First-principles data

[a dielectric-dependent hybrid with spin–orbit coupling] junction between β-Al0.75Ga1.25O3 and β-AlGaO3 (substrate: β-Ga2O3(010)) (remark: this method failed a lab check: barrier for holes): valence band offset ΔEv (positive if lower in β-AlGaO3) = 0.0168 eV
[r²SCAN+rVV10] F-43m LiZnN(110) on P-4m2 AlInP2(112) [zincblende (110)], fit 2: work of separation W_sep = 1.20 J/m2, minimum distance across the interface d_min = 1.85 Å, interface dipole = -1.44 eV
[r²SCAN+rVV10] P6/mmm NbAu2(10-10) on R3m Ga3PO7(11-20): minimum distance across the interface d_min = 1.84 Å, interface dipole = -0.911 eV
[r²SCAN+rVV10 with HSE06 band edges] P4/mmm MnIr(110)/Pm-3m CsPbBr3(100) (remark: this method failed a lab check: a barrier's change between two metals on one substrate): p-SBH = 0.639 eV